PBEsol on HSE06 geometries gives Ga on Ge's site next to Si on Ge's site in rutile GeO2 (P42/mnm) (charge 0, spin 1/2, about Cs symmetry, nucleus: O with 1 Si at 1.83 Å and 2 Ge at 1.92 Å, 2.51 Å from the atom with the most spin, mean of 2 alike) an isotropic ¹⁷O hyperfine coupling a of -4.31 MHz, an axial ¹⁷O hyperfine coupling b (A∥ = a + 2b) of -10.3 MHz, a quadrupole coupling eQVzz/h of ¹⁷O of 6.42 MHz and a net spin on the atom (in its Voronoi cell) of 0.063 electrons.
HSE06 on r²SCAN geometries gives an O atom (bonded to 2 Ga and 1 Zn; 2.79 Å from the defect) (the higher in coupling of 2 such) at an O vacancy with one H 3.9 Å away (charge -1; as H on metal; the missing O was bonded to 3 Ga; the metals nearest to the vacant site are Ga at 1.3 Å, Ga at 1.5 Å, Zn at 1.8 Å, Zn at 3.2 Å and Zn at 3.3 Å) in amorphous Ga-Zn oxide (Ga:Zn = 1:1) (remark: such values missed their lab check; a learned potential made the glass; metals trap two of the electrons) a quadrupole coupling C_Q of ¹⁷O of 5.45 MHz.
HSE06 gives Hf on Ga's site with added H near the interface of amorphous Al2O3 on β-Ga2O3(-201) (2.3 Å into the β-Ga2O3 from interface 1) (remark: one site in one model; shallow levels aren't counted; its depth differs with its charge) a stable charge across the gap of β-Ga2O3 of 2 e.
RPBE on rescaled r²SCAN geometries predicts that an unsupported 1.17-nm-thick nanosheet with (110) faces, made of Nb (Im-3m) (5 layers of atoms, upper face decorated with ordered hydrogen adatoms (6.4 nm⁻²), J ∥ [1-1-1], T = 300 K) (remark: not checked against measurements) has a ballistic conductance per width (Fermi level shifted by -0.2 eV) of 19.7 G₀/nm, a ballistic conductance per width (Fermi level shifted by -0.1 eV) of 18.2 G₀/nm, a ballistic conductance per width (Fermi level shifted by +0.1 eV) of 16.4 G₀/nm and a ballistic conductance per width (Fermi level shifted by +0.2 eV) of 15.9 G₀/nm.
ωB97M-V//ωB97X-D3(BJ) gives the gas-phase ion-pair formation e⁻ + Mo(CO)5·C5H5N → Mo(CO)5⁻ + C5H5N⁺ + e⁻ (py: pyridine) (remark: not checked against measurements) a thermochemical threshold energy at 0 K of 8.69 eV.
PBEsol on HSE06 geometries predicts that substitutional nickel on the hafnium site in zircon-type HfO$_{4}$Si (charge -2, spin 1, about C2v symmetry, nucleus: Si with 4 O at 1.61 to 1.63 Å, 2.71 Å from the atom with the most spin) has a net spin on the atom (in its Voronoi cell) of 0.003 electrons.
PW6B95-D3(BJ)//ωB97X-D3(BJ) gives the reactant complex of the gas-phase ligand exchange Co(tmeda)Cl2 + SiH3N(CH3)2 → Co(N(CH3)2)(tmeda)Cl + SiH3Cl (quartet; tmeda: tetramethylethylenediamine) (remark: not checked against measurements) an enthalpy at 298 K relative to the separated reactants of -36.2 kJ/mol.
r²SCAN+rVV10 predicts that a β-Si$_{3}$N$_{4}$(10-10) slab, initially unpassivated, carrying adsorbed hydrogen at an areal density of 4.5 atoms/nm² (surface unit cell of 1.32 nm²) (remark: a rebuilt layer, which a real surface needn't reach) has a mean Bader charge (added H bonded to 1 Si) of -0.71 e and a mean H-Si bond length (added H bonded to 1 Si) of 1.475 Å.